Simulation summary

Calculations on y-yttrium disilicate (-1% biaxial strain in the (010) plane) with r²SCAN (remark: doubtful) yield a hole effective mass (harmonic mean over directions) of 4.170 m_0. With LDA, we obtain for carbon dioxide in P4_2/mnm (at 6 GPa) (remark: doubtful) a hole effective mass (harmonic mean over directions) of 1.780 m_0. With EV93, we obtain for Al1 B1 In1 P3 in Imm2 a hole effective mass (harmonic mean over directions) of 0.300 m_0. Calculations on Cl1 Co1 Te1 in P2_1/m with r²SCAN+rVV10 (remark: doubtful) yield a hole effective mass (harmonic mean over directions) of 1.988 m_0. With PBEsol, we obtain for CsRbHgTe in P-43m a hole effective mass (harmonic mean over directions) of 0.805 m_0 and a ΔE relative to the F-43m configuration of -6.744 meV/atom. With LDA, we obtain for zinc selenide in P4_2/mnm (-0.75% biaxial strain in the (100) plane) a hole effective mass (harmonic mean over directions) of 0.300 m_0. Experiment gives unstrained ZnSe (phase not stated) a hole mass of 0.6 m_e (300 K, zincblende and wurtzite not distinguished). With r²SCAN, we obtain for Na2LiTiCl6 in P-3m1 a hole effective mass (harmonic mean over directions) of 3.444 m_0 and a largest local spin magnetic moment μ_spin of 0.857 Bohr magnetons. Calculations on Li5 O5 Sb1 in C2/m (on the lattice of Li5BiO5) with PBEsol (remark: doubtful) yield a hole effective mass (harmonic mean over directions) of 2.601 m_0. With r²SCAN, we obtain for MoGaF6 in Fm-3m (remark: doubtful) a hole effective mass (harmonic mean over directions) of 4.932 m_0. With r²SCAN, we obtain for Ba2 Lu2 Se5 in Ima2 a hole effective mass (harmonic mean over directions) of 0.438 m_0. Calculations on C8H18As2O4 in C2/m (at 4 GPa) with r²SCAN+D3(BJ) (remark: doubtful) yield a hole effective mass (harmonic mean over directions) of 3.331 m_0. Calculations on potassium sodium niobate in Cm with r²SCAN (remark: doubtful) yield a hole effective mass (harmonic mean over directions) of 1.545 m_0. Calculations on SrZrN2 in I-42d (at 1.5 GPa) with LAK yield a hole effective mass (harmonic mean over directions) of 1.180 m_0. Calculations on As1 Nb9 O25 in P4/n with r²SCAN yield a hole effective mass (harmonic mean over directions) of 3.662 m_0. With r²SCAN, we obtain for O1 Rb2 Sb2 Se3 in P1 (remark: doubtful) a hole effective mass (harmonic mean over directions) of 4.130 m_0. With r²SCAN+D3(BJ), we obtain for C4H8N10O8 in P-1 (remark: doubtful) a hole effective mass (harmonic mean over directions) of 6.802 m_0. Calculations on carbon diselenide in Pnma with r²SCAN+rVV10 yield a hole effective mass (harmonic mean over directions) of 1.597 m_0. With PBEsol, we obtain for orthorhombic Bi2Se3 in Pnma (remark: doubtful) a hole effective mass (harmonic mean over directions) of 0.312 m_0. As measured, Bi2Se3 (R-3m) has a hole mass of 0.25 m_e (cyclotron mass, B perpendicular to c). Calculations on Hg1 Mg1 Se4 Zn2 in Aem2 with PBEsol yield a hole effective mass (harmonic mean over directions) of 0.201 m_0 and a ΔE relative to the I-4 configuration of 0.717 meV/atom. Calculations on Fe1 P4 Ru1 in P2/m (+1% biaxial strain in the (001) plane) with rMS-RPBEl (remark: doubtful) yield a hole effective mass (harmonic mean over directions) of 0.676 m_0. With r²SCAN, we obtain for Br1 Cl5 Cr1 Cs2 K1 in I4mm (remark: doubtful) a hole effective mass (harmonic mean over directions) of 5.565 m_0. Calculations on Cd3 Mg3 S1 Se5 in P3m1 with vdW-DF-cx yield a hole effective mass (harmonic mean over directions) of 0.420 m_0. With TASK, we obtain for Ag1 Au1 K2 Te2 in C2/m a hole effective mass (harmonic mean over directions) of 0.880 m_0. With N12, we obtain for Pb2SnMg2Se5 in I4mm a hole effective mass (harmonic mean over directions) of 0.221 m_0. Calculations on Zn7STe6 in I-4m2 with mBEEF yield a hole effective mass (harmonic mean over directions) of 0.263 m_0. Calculations on a sheet of Mo2S2SeTe (+1.6% biaxial strain in its plane) with HSE12s (remark: doubtful) yield a hole effective mass (harmonic mean over directions) of 0.501 m_0. With r²SCAN, we obtain for Ca6 Hf1 S8 in Fm-3m (+1.5% uniaxial strain along [111]) a hole effective mass (harmonic mean over directions) of 0.686 m_0, an E(ε) − E(0) of 1.310 meV/atom and a uniaxial tensile stress (negative in compression) of 1.230 GPa. Calculations on C28H30O2S2 in P-1 (at 3 GPa) with r²SCAN+D4 (remark: doubtful: the cell isn't fully relaxed) yield a hole effective mass (harmonic mean over directions) of 1.555 m_0. Calculations on Br1 Ca1 Cs1 O6 Sr1 in R3 with PBEsol (remark: doubtful) yield a hole effective mass (harmonic mean over directions) of 3.563 m_0. With r²SCAN+rVV10, we obtain for GeAs4S7 in P-3m1 a hole effective mass (harmonic mean over directions) of 0.496 m_0. With r²SCAN+D4, we obtain for C10H15N3O8 in P1 (remark: doubtful) a hole effective mass (harmonic mean over directions) of 3.148 m_0. Calculations on orthorhombic bismuth sulfide (-1.5% biaxial strain in the (100) plane) with r²SCAN+D3(BJ) yield a hole effective mass (harmonic mean over directions) of 2.397 m_0, an E(ε) − E(0) of 3.457 meV/atom and an average in-plane normal stress (+ tensile, − compressive) of -1.459 GPa.